Crystal & Symmetry & Theory & V/N [A^3/atom] \\
\hline
Al3SbAs2 & P63mc & r2SCAN+rVV10 & 24.8 \\
Nb7N9 & P3121 & r2SCAN meta-GGA & 11.4 \\